Formula  Space group  Case  Theory  Result  observed
Ba5Nb4O15  P-3m1  -  G0W0@r2SCAN  calculated fundamental band gap from G₀W₀ 4.51 eV  band gap 3.8 eV
CoMgO12P4  C2/c  -  r2SCAN+U  bulk modulus B0 69 GPa  -
Cu6GeZn5  P2/m  -  r2SCAN+rVV10  formation energy from the elements -0.06 eV atom⁻¹  -
L12 titanium trialuminide  -  Fe interstitial  r2SCAN  binding energy for single-Fe insertion -1.91 eV; effective volume of one added iron atom 14.1 Å^3; Fe-induced change in net cell magnetic moment (one atom added) 0.00 μB  -